DFT results

electron attachment to an isolated CH₂FCH₂ molecule with dissociation into neutral CH₂F and the CH₂⁻ anion, parent molecule: 2-fluoroethyl radical by PBE0-D3(BJ)//ωB97X-D3(BJ) (remark: not checked against measurements) → reaction threshold energy from thermochemistry at 0 K 3.70 eV
hydroxylated α-Al2O3(0001), with 15.3 bridging OH per nm², reaction O-H* + O-Co(C5H5)* → (O)2Co* + CpH (later ligand exchange; following O-H* + CoCp2 → O-Co(C5H5)* + CpH; the grafted Co is bonded to one O and two OH of the surface), 1.37 nm² cell by transition-state theory on ωB97M-V//r2SCAN+rVV10 (remark: r2SCAN+rVV10 missed its lab check on barriers; a spin crossing wasn't calculated; the products lie above the transition state; the reference surface isn't in its lowest form; the surface rearranged as it relaxed) → lg(k/s⁻¹), path start → TS, at 100 °C -10.7, lg(k/s⁻¹), path start → TS, at 200 °C -5.9, lg(k/s⁻¹), path start → TS, at 300 °C -2.7, lg(k/s⁻¹), path start → TS, at 400 °C -0.5
amorphous Ta₂O₅ with 4.7 OH per 100 Å² of surface, reaction [C4H9S]* + Ru(EtCp)2 → EtCp* + [C4H9S]Ru(EtCp) (Ru(EtCp)2 = bis(ethylcyclopentadienyl)ruthenium) at a full inhibitor layer of butanethiol (bound by BuSH + OH* → C4H9S* + H2O; 3.1 per nm²), less one molecule per cell,, 1.27 nm² of surface per supercell by r2SCAN+rVV10 (remark: not checked against measurements; from a constrained structure, not a true saddle; one patch of a glass that a learned potential made; the products lie above the transition state; the slab has a lower form) → apparent activation energy relative to the separated reactants 1.01 eV
the reaction Al(CH3)3Cl* → Al(CH3)3* + Cl* on Al-terminated γ-TiAl(110) by rev-vdW-DF2 (remark: this method puts whole depositions too far uphill) → reaction energy at infinite separation of the adsorbed species -0.22 eV
amorphous HfO₂ (6.7 F nm⁻²), reaction Hf* + 4 F* + Si(CH3)3(OCH3)(g) → Hf vacancy + HfF3(OCH3)(g) + SiF(CH3)3(g) at a top Hf atom (originally bonded to 5 F and 1 O), periodic surface cell, 1.19 nm² in area by HSE06-D3(BJ)//r2SCAN+rVV10 (remark: r2SCAN+rVV10 missed its lab check on which materials etch; one patch of a glass that a learned potential made; the surface is metastable, as it has a lower form) → overall reaction energy per atom removed 3.79 eV
orthorhombic GeAsSe (Pnna, orthorhombic), point defect Pᵢ by HSE06 (remark: a lower state may be missing; a further charge may be stable; this method missed its lab check) → lowest stable defect charge state -1 e
aqueous cleavage of the Zn-O bond of Zn(OH)(H2O)2-OSn(OH)3 (a cluster model of an oxide of In, Ga, Zn or Sn, such as IGZO or ITO) by oxalic acid, 3 additional explicit water molecules, 1 M etchant, pathway in which the metal first binds the incoming group by ωB97M-V/C-PCM//B3LYP-D4 (remark: this method missed its lab check; the change with temperature is unreliable; the vibrations don't confirm a saddle; the metal has fewer neighbors than in many solids, so may react far more easily than its film; the metal may hold too few waters; ωB97M-V's barriers on metals are below measured ones; forms with a further bridge, which can be much lower, were left out) → log10(k_Eyring/s⁻¹) per bond at 80 °C with 1 mol/L etchant 5.3
the reaction SiBr2CH3* → SiBrCH3* + Br* on Mo(110) by rev-vdW-DF2 (remark: a reactant or product has no intact minimum; further bonds break past the saddle) → silicon-bromine distance in the activated complex (bond being broken) 2.68 Å, magnitude of the imaginary vibrational wavenumber at the saddle point, slab kept rigid 41 cm-1, net adsorbate charge at the transition state from Bader analysis -0.64 e, change in forward activation energy on including zero-point energy 0.00 eV
the gas-phase dissociative electron attachment e⁻ + MnMe2 → MnMe + CH3⁻ by r2SCAN-D4//ωB97X-D3(BJ) (remark: not checked against measurements; a ground state's spin is unsure) → reaction threshold energy from thermochemistry at 0 K 2.69 eV
gas-phase dissociative electron attachment e⁻ + ZnMe(OSiH3) → Zn(OSiH3)⁻ + CH3 by r2SCAN-D4//ωB97X-D3(BJ) (remark: not checked against measurements) → reaction threshold energy from thermochemistry at 0 K 1.03 eV
amorphous In-Zn-O with In:Zn = 2:1, O atom (neighbours In at 2.13 Å (which has 6 O), In at 2.18 Å (3 O), In at 2.22 Å (5 O), In at 2.32 Å (5 O); 2.04 Å from the defect) at an O vacancy holding one H (charge -1; as H on metal; the missing O was bonded to 3 In and 1 Zn; nearest metals In at 1.8 Å, In at 2.0 Å, Zn at 2.1 Å, In at 3.2 Å and In at 3.4 Å) by r2SCAN ΔSCF (remark: not checked against measurements; a learned potential made the glass; it may ionize in a larger cell; metals trap two of the electrons, and in HSE06 such forms are almost never as stable as charge +1; includes a lasting rearrangement of the glass; without the cell's charged background, about 0.2 eV higher per unit of positive charge) → O 1s chemical shift in binding energy, referenced to the average of all O sites in the defect-free film -0.26 eV
second transition state in the aqueous cleavage of the Si-O bond of Si(CH3)2F-OSiH3 (a cluster model of a low-k organosilicate) by F⁻, 3 further explicit waters, etchant at 1 mol/L, associative path; at this point: Si-O breaks by B3LYP-D4/C-PCM → Si(central)–O(leaving) bond length 2.714 Å, imaginary-mode frequency νi (magnitude) 60 cm-1
H interstitial in amorphous In-Ga-Zn-O (In:Ga:Zn = 5:1:6), structure 5, 162 atoms per cell by HISS + transition-state theory with r2SCAN prefactors (remark: a learned potential made the glass; the activation energy is too high, to judge by measurements) → activation energy Ea for diffusion of the defect with charge +1 between 100 and 400 °C 1.03 eV, log₁₀(D₀ / cm² s⁻¹) for charge state +1, 100–400 °C -1.7
amorphous SiO₂ with 4.1 OH per 100 Å² of surface, reaction O-H* + Hf(MeCp)2Me2 → O-Hf(MeCp)2Me* + CH4 (Hf(MeCp)2Me2 = dimethylbis(methylcyclopentadienyl)hafnium) at a full inhibitor layer of acetic acid (bound by AcOH + OH* → C2H3O2* + H2O; 3.4 per nm²), less one molecule per cell,, 1.45 nm² of surface per supercell by r2SCAN+rVV10 (remark: an unconfirmed saddle; one patch of a glass that a learned potential made; the slab has a lower form) → Bader atomic charge of the O atom taking part in the reaction, at the transition state -1.51 e, Bader atomic charge of the H atom taking part in the reaction, at the transition state 0.57 e, Bader atomic charge of the Hf atom taking part in the reaction, at the transition state 2.19 e, Bader atomic charge of the C atom taking part in the reaction, at the transition state -0.47 e
fluorinated monoclinic ZrO2(-111), with 18.0 F per nm², etch step *ZrF4 + *O + HF(g) + H2O(g) → *ZrF4-F + *O-H + H2O(g) (HF splitting its H-F bond over ZrF4 and O, with H2O as the proton's relay), at a site with one Zr that starts bonded to O at 1.97, O at 1.99, O at 2.24, F at 2.02, F at 2.07, F at 2.16 and F at 2.36 Å, 1.33 nm² cell by rev-vdW-DF2//r2SCAN+rVV10 (remark: not checked against measurements; a barrierless path may exist; a better way to the gas may need less; a higher saddle may lie on the way; no saddle was found; the surface is metastable, as it has a lower form) → activation energy relative to the start of the reaction path 2.24 eV
TiN(001)/a-Ta₂O₅/TiN(001) MIM structure, O atom (bonded to 2 Ta at 1.80 to 2.13 Å with an angle of 145°; 3.7 Å into the amorphous Ta2O5 from the electrode's outer plane) in a stack by r2SCAN (remark: one small model of the interface) → ground-state net Bader charge on the oxygen atom -1.14 e
a-InGaZnO (In:Ga:Zn = 1:3:6), O atom (of a hydroxyl; neighbours Zn at 1.94 Å (which has 4 O), Zn at 2.07 Å (3 O), Ga at 2.34 Å (5 O); H at 0.979 Å; 0.98 Å from the defect) at interstitial H (charge -1; as a hydroxyl; nearest metals Zn at 2.4 Å, Zn at 2.5 Å, Ga at 2.8 Å, Ga at 2.9 Å and Zn at 2.9 Å) by HSE06 ΔSCF on r2SCAN geometries (remark: a learned potential made the glass; it may ionize in a larger cell; metals trap two of the electrons, and in HSE06 such forms are almost never as stable as charge +1; without the cell's charged background, about 0.2 eV higher per unit of positive charge) → O 1s chemical shift in binding energy, referenced to the average of all O sites in the defect-free film 0.60 eV
the gas-phase reaction Ti(C5Me5)(OMe)3 + HF → TiF(OMe)3 + C5Me5H by PBE0-D3(BJ) (remark: not checked against measurements) → ΔH(298 K) of reaction -37.5 kJ mol⁻¹, ΔrS(298 K, 1 bar) 58 J/(mol K)
pristine tungsten (110) substrate, C atom (in C8H10O2Ru; bonded to O and Ru, and to 3 W of the surface) of the adsorbed product of the step Ru(dmbd)(CO)3 → Ru(dmbd)(CO)2* + CO* (dmbd = 2,3-dimethylbutadiene), 0.88 nm⁻² coverage by PBEsol ΔSCF on r2SCAN+rVV10 geometries (remark: not checked against measurements; the product may have lower forms) → shift in carbon 1s binding energy, after adding the work function of the surface without adsorbates, from that of carbon bonded to oxygen and ruthenium in Ru(dmbd)(CO)₃ vapor -3.28 eV
monoclinic indium gallium zinc oxide (P2/m, monoclinic), point defect W_In, cations ordered, In site, first shell of 6 O with mean distance 2.19 Å, m_tot = 0 μB at q = +3 and 1 μB at q = +2 by r2SCAN (remark: such barriers missed their lab check, and real ones can be far lower) → classical hole capture barrier at charge +2 from the configuration coordinate diagram 0.05 eV
amorphous Si₃N₄ with 4.3 NH₂ and 4.3 NH per 100 Å² of surface, reaction N-H* + HfCp(NMe2)3 → N-Hf(C5H5)(NMe2)2* + HNMe2 (HfCp(NMe2)3 = (cyclopentadienyl)tris(dimethylamido)hafnium) at a full inhibitor layer of butanal (bound by butanal → C4H8O*; 0.9 per nm²), 1.16 nm² of surface per supercell by r2SCAN+rVV10 (remark: one patch of a glass that a learned potential made; the slab has a lower form) → shorter reacting H-N distance at the transition state 1.26 Å, longer reacting H–N bond distance at the saddle point 1.34 Å, shorter reacting Hf-N distance at the transition state 2.25 Å, longer reacting Hf–N bond distance at the saddle point 2.60 Å
Cl adatom on freestanding monolayer buckled arsenene by HSE06 (remark: such values missed their lab check) → (+/0) donor level above the valence band 0.71 eV, (+/0) donor level below the conduction band 1.56 eV, vacuum-referenced (+1/0) charge transition level -5.15 eV, (0/−) acceptor level above the valence band 1.21 eV, (0/−) acceptor level below the conduction band 1.07 eV, vacuum-referenced (0/-1) charge transition level -4.65 eV
Al₃Ti thermal ALD (TiCl₄/purge/AlH₃(N(CH₃)₃)/purge) on Al-terminated Al₃Ti(110), doses: 10 Pa for 2 s then 100 Pa for 10 s, with 5 s purges by a mean-field microkinetic model on optB88-vdW//rev-vdW-DF2 (worse than guessing on published processes) (remark: this model missed its lab check; some by-products' volatility is assumed; saturation is unsure, as dense layers rebuild the surface; the cycles deposit an excess of the co-reactant's metal; the co-reactant alone keeps depositing its own metal) → net areal density of Al atoms added per cycle at 100 °C 270000 atoms/nm², net areal density of Ti atoms added per cycle at 100 °C 0.14 atoms/nm², net areal density of Al atoms added per cycle at 400 °C 33000 atoms/nm², net areal density of Ti atoms added per cycle at 400 °C 0.00 atoms/nm²
gas-phase dissociation ZnCl2(PMe3)⁺ (in loosely held pieces) → ZnCl(PMe3)⁺ + Cl by ωB97M-V//ωB97X-D3(BJ) (remark: not checked against measurements) → energy of dissociation at 0 K 1.46 eV
a-InGaZnO (In:Ga:Zn = 2:2:1), O atom (bonded to 1 In, 1 Ga and 1 Zn; 2.89 Å from the defect) at interstitial H (charge +1; as a hydroxyl; nearest metals Ga at 2.4 Å, In at 2.5 Å, Ga at 2.7 Å, Ga at 2.8 Å and In at 3.2 Å) by r2SCAN (remark: such values missed their lab check; a learned potential made the glass; the sign means little, as η is near 1) → ¹⁷O QCC (C_Q) 4.64 MHz, quadrupolar asymmetry parameter ηQ 0.95
bare, unpassivated NiSi(010) (space group No. 62, Pnma setting, b shortest), O atom (bonded to H and C, and to Ni of the surface) of intact adsorbed CF3COOH, 0.89 nm⁻² coverage by r2SCAN ΔSCF on r2SCAN+rVV10 geometries (remark: its lab check passed, but had no case like this; the thin slab distorts; the surface is metastable, as it has a lower form; at best metastable, as a reacted form is lower) → O 1s binding energy (referenced to the Fermi level, calibrated to one measured line) 533.17 eV
gas-phase reaction B(OEt)3 → BH(OEt)2 + MeCHO by PBE0-D3(BJ) (remark: not checked against measurements) → ΔH(298 K) of reaction 189.9 kJ mol⁻¹, ΔrS(298 K, 1 bar) 195 J/(mol K)
transition state of the gas-phase reaction Ru(chd)(CO)2 + SiH3NHSiH3 → RuH(N(SiH3)2)(chd)(CO)2, singlet path; second reactant: a molecular model of an imide bridge; surface modeled: silicon nitride; chd: 1,3-cyclohexadiene by ωB97X-D3(BJ) → absolute frequency of the imaginary mode 1071 cm-1, total Hirshfeld charge of the reactant 1 fragment 0.32 e
cubic copper (Fm-3m, cubic), [001]-oriented step edge on the (110) face, unreconstructed, monatomic step, from vicinal (210), terrace width 3.8 Å by RPBE on rescaled PBEsol geometries (remark: the same calculation in r2SCAN+rVV10 missed its lab check) → step formation energy E_step per unit cell along the step 122 meV, E_step per unit length 33.2 meV/Å
amorphous In-Ga-O with In:Ga = 1:5, In atom (neighbours O at 2.13, 2.16, 2.20, 2.25 and 2.39 Å; nearest metal Ga at 3.00 Å; 2.0 Å from the defect) with the most spin in its sphere at an O vacancy (charge +1; the missing O was bonded to 1 In and 2 Ga; nearest metals In at 2.0 Å, Ga at 2.0 Å, Ga at 3.1 Å, Ga at 3.1 Å and Ga at 3.5 Å) by HSE06 on r2SCAN geometries (remark: not checked against measurements; a learned potential made the glass; this method's Ga and In couplings were 30 to 70% too small in two measured radicals; the isotropic part lacks core polarization; this form is never the stable one in HSE06) → isotropic hyperfine parameter a for In-115 3245 MHz, smallest-magnitude eigenvalue of the In-115 hyperfine matrix 3180 MHz, A_mid(¹¹⁵In) (hyperfine principal value of intermediate magnitude) 3186 MHz, principal value of A(¹¹⁵In) with the largest magnitude 3369 MHz
gas-phase reaction MoCl4(OH) → MoCl4 + OH by r2SCAN-D4//PBE0-D3(BJ) (remark: not checked against measurements) → BDE at 298 K 259.9 kJ mol⁻¹
CH₃N(CH₃)CHCHN(CH₃)CH₃* -> CH₃N(CH₂)CHCHN(CH₃)CH₃* + H* on δ-Ni₂Si(100) with Ni termination, in the b < a < c setting by harmonic transition-state theory on optB88-vdW//rev-vdW-DF2 (remark: the same calculation in rev-vdW-DF2 missed its lab check on barriers) → log10(kf/s⁻¹) at 200 °C 5.9, log10(kf/s⁻¹) at 300 °C 7.3, log10(kf/s⁻¹) at 400 °C 8.2, log10 of the reverse rate constant in s⁻¹ at 300 °C, per site at unit coverages 7.2, common logarithm of the reaction probability per molecule striking the surface from the gas at 300 °C 0.0